Simulation summary

When a substitutional P impurity at the Si site (P<sub>Si</sub>) (site 1 of 4) in Ge<sub>2</sub>Si in Pmm2, #25 (substitution level 1/16) is calculated with SevenNet-l3i5 (machine-learned potential), the ΔE<sub>sub</sub> is 0.21 eV.

We ran HSE12s on Hf2TiTaS2Te5Se in Pm and found that its density of electronic states g(E) within roughly 0.4 eV on either side of the Fermi level is 0.347 states/eV per atom.

We ran DFT-PBEsol on a film with its surfaces parallel to the (100) planes of Sc-Co-Zn compound Sc<sub>2</sub>Co<sub>2</sub>Zn (≈10-Å-thick layer with the outermost Co substituted by Fe, indices in the ordered crystal's lattice basis) and found that its nearest-neighbor distance averaged over all atoms is 2.430 Å, its geometric thickness (center to center of the outermost atoms) is 7.882 Å and its substituent–host nearest-neighbor distance in the film is 2.427 Å.

When a neutral vacant P site (Va<sub>P</sub>) (site 5 of 7) in indium gallium aluminum phosphide (In<sub>3</sub>Ga<sub>2</sub>Al<sub>2</sub>P<sub>7</sub>) in R3m, #160 (42-site supercell, all Δμ = 0 relative to the elemental phases) is calculated with AM05 (remark: doubtful: it includes the strain energy of another functional's geometry), the defect formation enthalpy ΔH<sub>f</sub> is 2.98 eV.

When a 2D form of In<sub>2</sub>TeSe in Cm, #8 (number of layers: 1) is calculated with HISS, the theoretical E<sub>g</sub> is 2.35 eV.

When the (100) face of hafnium zirconium niobium nitride (Hf<sub>2</sub>ZrNbN<sub>4</sub>) in I-4m2, #119 (film thickness 11.2 Å) is calculated with DFT-r2SCAN, the γ<sub>surf</sub> is 1.52 J m⁻².

We ran SG4 on the (001) face of lanthanum nickel germanide (LaNiGe<sub>2</sub>) in Cmcm, #63 (film thickness 6.3 Å) and found that its workfunction is 3.71 eV.

We ran SG4 on a neutral vacant Al site (Va<sub>Al</sub>) (next to 6 Al and 8 Ru) in Ru-Ir-Cu-Al compound Ru<sub>3</sub>IrCu<sub>2</sub>Al<sub>6</sub> in P4/mmm, #123 (48-atom host supercell) and found that its density of electronic states g(E) within roughly 0.4 eV on either side of the Fermi level is 0.575 states/eV per atom.

When a substitutional Al impurity at the Zn site (Al<sub>Zn</sub>) (next to 3 Au and 9 Zn) in Au-Zn compound AuZn<sub>5</sub> in P-62m, #189 (doped with 3.33% aluminum) is calculated with DFT-r2SCAN, the a is 4.692 Å, the c is 4.615 Å, the average distance from the impurity site to the 12 nearest atoms is 2.756 Å and the per-atom volume change ΔV/V<sub>0</sub> is 1.076 %.

We ran DFT-HSE06 on Si substituting for C in a sheet of LiCN4H2O (1 in 4) and found that its theoretical widest DOS gap near the Fermi level E<sub>F</sub> is 4.396 eV and its theoretical gap between the highest occupied and lowest unoccupied levels is 4.396 eV.

When the (001) face of potassium gold sulfide (KAuS<sub>3</sub>) in C2/c, #15 (film thickness 6.9 Å) is calculated with AM05 (remark: doubtful: it includes the strain energy of another functional's geometry), the γ<sub>surf</sub> is 0.07 J m⁻².

When scandium palladium silicide (ScPdSi) in Pnma, #62 is calculated with r2SCAN+SOC, the density of electronic states g(E) within roughly 0.4 eV on either side of the Fermi level is 0.528 states/eV per atom.